oxygen vacancy with an added hydrogen atom near the interface of orthorhombic Hf₀.₅Zr₀.₅O₂(100) deposited on amorphous SiO₂, at a depth of 5.7 Å in amorphous SiO₂ from interface 1; HISS (remark: one site in one model; a metastable level in HSE06; the passivant doesn't stay bonded at the defect; includes a wider rearrangement of the stack; its depth differs with its charge; the same calculation in HSE06 missed its lab check); transition level above valence band of orthorhombic Hf0.5Zr0.5O2 (+3/+2): 4.01 eV